{"compound": "m-HfO₂", "system": "carbon on the hafnium site, neutral, off-site C, vacancy–interstitial-like, directionally averaged", "method": "PBEsol (partly with r²SCAN force constants) + T-matrix and Boltzmann transport", "remark": "the same calculation in r2SCAN missed its lab check; the host's anharmonic force constants fit less well than usual", "number density of defects degrading the 300 K lattice thermal conductivity by 10% [cm⁻³]": 2.4e+19, "number density of defects degrading the 300 K lattice thermal conductivity by 50% [cm⁻³]": 3.4e+20}
{"compound": "gallium phosphide (GaP)", "system": "silicon interstitial, q = +2, no scattering by free electrons or holes", "method": "r²SCAN + T-matrix and Boltzmann transport", "remark": "this method missed its lab check on dopants that give free carriers; the defect's scattering is probably a little low", "number density of defects degrading the 300 K lattice thermal conductivity by 10% [cm⁻³]": 7.4e+18, "number density of defects degrading the 300 K lattice thermal conductivity by 50% [cm⁻³]": 1.2e+20}
{"compound": "gallium nitride (GaN)", "system": "chromium on the gallium site, defects with charge +1 and 2 unpaired electrons, no phonon scattering by free carriers, mean over crystal directions", "method": "r²SCAN + T-matrix and Boltzmann transport", "remark": "this method missed its lab check on dopants that give free carriers; the defect's scattering is probably a little low; leaves out scattering by the defect's spin or reorientation; the change in the bonds probably reaches beyond the atoms calculated", "number density of defects degrading the 300 K lattice thermal conductivity by 10% [cm⁻³]": 3.3e+19, "number density of defects degrading the 300 K lattice thermal conductivity by 50% [cm⁻³]": 6.8e+20}
{"compound": "zinc-blende InAs", "space_group": "F-43m", "system": "Ta on In's site, charge +2, no free-carrier scattering", "method": "HSE06 (partly with r²SCAN force constants) + T-matrix and Boltzmann transport", "remark": "the same calculation in r2SCAN missed its lab check on dopants that give free carriers; the defect's scattering is probably a little low; the change in the bonds probably reaches beyond the atoms calculated; from a small supercell, whose images affect the defect strongly", "number density of defects degrading the 300 K lattice thermal conductivity by 10% [cm⁻³]": 7.7e+18, "number density of defects degrading the 300 K lattice thermal conductivity by 50% [cm⁻³]": 1.1e+20}
{"compound": "bixbyite In₂O₃", "system": "strontium on the indium site, In(S₆) site, q = -1, without phonon-carrier scattering", "method": "HSE06 (partly with r²SCAN force constants) + T-matrix and Boltzmann transport", "remark": "the same calculation in r2SCAN missed its lab check on dopants that give free carriers; the defect's scattering is probably a little low", "number density of defects degrading the 300 K lattice thermal conductivity by 10% [cm⁻³]": 1.5e+20}
{"compound": "β-Si₃N₄", "system": "indium on the silicon site, charge state -1, free-carrier scattering neglected, directionally averaged", "method": "HSE06 (partly with r²SCAN force constants) + T-matrix and Boltzmann transport", "remark": "the same calculation in r2SCAN missed its lab check on dopants that give free carriers; the defect's scattering is probably a little low; may not be converged in the phonon mesh; this method makes the pure crystal's conductivity far too high; a defect's relative effect may be much too large", "number density of defects degrading the 300 K lattice thermal conductivity by 10% [cm⁻³]": 1.8e+18, "number density of defects degrading the 300 K lattice thermal conductivity by 50% [cm⁻³]": 3.1e+19}
{"compound": "zinc indium gallium oxide (ZnInGaO₄)", "space_group": "R3m", "system": "gold on the zinc site, ordered cell, q = +1, no phonon-electron scattering, isotropic average", "method": "r²SCAN + T-matrix and Boltzmann transport", "remark": "this method missed its lab check on dopants that give free carriers; the defect's scattering is probably a little low; the real, disordered material conducts heat much less well", "number density of defects degrading the 300 K lattice thermal conductivity by 10% [cm⁻³]": 1.7e+19, "number density of defects degrading the 300 K lattice thermal conductivity by 50% [cm⁻³]": 3.9e+20}
{"compound": "gallium arsenide (GaAs)", "system": "sulfur on the arsenic site, q = +1, no scattering by free electrons or holes", "method": "HSE06 (partly with r²SCAN force constants) + T-matrix and Boltzmann transport", "remark": "the same calculation in r2SCAN missed its lab check on dopants that give free carriers; the defect's scattering is probably a little low", "number density of defects degrading the 300 K lattice thermal conductivity by 10% [cm⁻³]": 5.8e+19, "number density of defects degrading the 300 K lattice thermal conductivity by 50% [cm⁻³]": 8.8e+20}
{"compound": "4H-SiC", "space_group": "P63mc", "system": "Nb on C's site, 4H polytype, quasi-cubic (k) C site, charge +1, Nb relaxed off the site, no free-carrier scattering, averaged over directions", "method": "HSE06 (partly with r²SCAN force constants) + T-matrix and Boltzmann transport", "remark": "the same calculation in r2SCAN missed its lab check on dopants that give free carriers; the defect's scattering is probably a little low; from a small supercell, whose images affect the defect strongly", "number density of defects degrading the 300 K lattice thermal conductivity by 10% [cm⁻³]": 1.3e+18, "number density of defects degrading the 300 K lattice thermal conductivity by 50% [cm⁻³]": 2.4e+19}
{"compound": "indium phosphide (InP)", "system": "iron on the indium site, q = -1, 4 unpaired spins, without phonon-carrier scattering", "method": "r²SCAN + T-matrix and Boltzmann transport", "remark": "this method missed its lab check on dopants that give free carriers; the defect's scattering is probably a little low; leaves out scattering by the defect's spin or reorientation", "number density of defects degrading the 300 K lattice thermal conductivity by 10% [cm⁻³]": 9.5e+18, "number density of defects degrading the 300 K lattice thermal conductivity by 50% [cm⁻³]": 1.4e+20}
{"compound": "zinc-blende GeSi", "system": "phosphorus on the silicon site, ordered cell, defect charge +1, scattering by free carriers not included", "method": "r²SCAN + T-matrix and Boltzmann transport", "remark": "this method missed its lab check on dopants that give free carriers; the real, disordered material conducts heat much less well", "number density of defects degrading the 300 K lattice thermal conductivity by 10% [cm⁻³]": 1.1e+20}
{"compound": "zinc-blende AlP", "system": "tin on the phosphorus site, q = -1, no scattering by free electrons or holes", "method": "r²SCAN + T-matrix and Boltzmann transport", "remark": "this method missed its lab check on dopants that give free carriers; the defect's scattering is probably a little low", "number density of defects degrading the 300 K lattice thermal conductivity by 10% [cm⁻³]": 2.5e+18, "number density of defects degrading the 300 K lattice thermal conductivity by 50% [cm⁻³]": 5.7e+19}